Calculated properties

At the HSE06+D3(BJ) level, Ga2TeS4 [C2/m] (remark: doubtful: the cell and its end members may not have kept one structure) shows an energy of mixing from Ga2Te5 and Ga2S5 in the C2/m structure of -148.5 meV/atom.